Computed values

1. m-O2Zr, Ga_Zr center, charge 0, spin 1/2, about C1 symmetry, nucleus: Zr with 7 O at 2.03 to 2.28 Å, 2.28 Å from the atom with the most spin: r2SCAN on HSE06 geometries (remark: a lower, rearranged state exists; the isotropic part lacks core polarization; in a test radical the isotropic part was over 25% off the all-electron value) ⁹¹Zr dipolar hyperfine term T (A∥ = a_iso + 2T) 0.61 MHz